Compound; Space group; Case; measured; Method; Result
NaMgAs; F-43m; -; -; HSE; calculated band gap 1.7 eV
Ca₂(O₂)F₂; Cmce, #64; -; -; r²SCAN; magnetic moment 0.0 μB/atom
LaMgNi4; F-43m; (331) surface; -; r²SCAN; surface energy 1.5 J/m2
rutile (titanium dioxide); -; -; formation enthalpy = -944 kJ/mol, or -3.261 eV/atom (rutile, 298 K); r²SCAN; formation energy -3.3 eV/atom
SrAg3Sb2; C2/m; -; -; the RPA on the volume (on r2SCAN's orbitals); volume by the RPA 24.09 Å³ per atom
Ti₃MoIr₂; Cmmm, #65; -; -; r2SCAN+DMFT at 600 K with a fixed double counting; magnetic ions' share of the states at the poorer edge of the gap by DMFT, taken as 0 if there is no gap or a wide band sets it 0.00 %
(102) Co₂Al surface; P4/mmm, #123; -; -; r²SCAN; work function 4.5 eV
delafossite YCuO2; R-3m; -; -; the RPA on the bulk modulus (on r2SCAN's orbitals); bulk modulus by the RPA 122.6 GPa
(101̄1) Y₃GeN₂ surface; P6₃/mmc, #194; -; -; r2SCAN+rVV10; surface energy 1.6 J/m2
Mn₃CoB₄; Pm, #6; -; -; PBEsol+DMFT at 600 K with a fixed double counting, paramagnetic; "paramagnet's gap by DMFT 0.0 eV; mass enhancement by DMFT 2.77; electronic heat capacity coefficient γ by DMFT, per formula unit 63.0 mJ/(mol K²); largest instantaneous local moment along one axis by DMFT 2.30 μB; paramagnet's largest lasting local moment along one axis by DMFT 1.36 μB"
(101) Hg₂Ge₂As₃P surface; C2, #5; -; -; r²SCAN; surface energy 0.5 J/m2
Mn₃Al₂B₂; Cmmm, #65; -; -; r²SCAN; magnetic moment 0.0 μB/atom
CdIn2F4; I4/mmm; -; -; rev-vdW-DF2; "density 5.76 g/cm³; energy above competing phases -1 meV/atom"
Mn₃Fe; Pmmm, #47; -; -; r²SCAN; "density 6.92 g/cm³; energy above competing phases 40 meV/atom; cohesive energy 3.55 eV/atom; states at Fermi level 0.66 per eV per atom"
TcNi; P4/mmm, #123; double counting: fixed, kelvin: 600; -; r2SCAN+DMFT at 600 K with a fixed double counting, paramagnetic; "paramagnet's gap by DMFT 0.0 eV; mass enhancement by DMFT 1.30; paramagnet's largest lasting local moment along one axis by DMFT 0.10 μB; largest instantaneous local moment along one axis by DMFT 1.71 μB"
LaIn₃S₆; P2₁/m, #11; gap: HSE06, wavelength: 589, thickness: 500; -; r²SCAN; calculated Kane energy of the transition across the least direct gap 1.84 eV
ZrTiNi₂H₆; Amm2, #38; -; -; r²SCAN; volume 7 Å³/atom
VTc₂Ge; Fm3̄m, #225; -; -; r²SCAN; magnetic moment 0.0 μB/atom
SmCoAsO; P4/nmm, #129; -; -; r²SCAN; volume 16 Å³/atom
(116) La₄Zn₂O surface; I4/mmm, #139; -; -; r²SCAN; surface energy 0.9 J/m2
Ti₈C₄O₃; C2/m, #12; -; -; r²SCAN; volume 11 Å³/atom
SrAg₆Ge₂; P4/mmm, #123; -; -; r²SCAN; formation energy -0.2 eV/atom
Mn2RuAl3; Pmma; (100) surface; -; r²SCAN; surface energy 1.8 J/m2
Sr₂PtH₆; Cmce, #64; -; -; r²SCAN; "density 5.75 g/cm³; energy above competing phases -30 meV/atom; cohesive energy 3.26 eV/atom"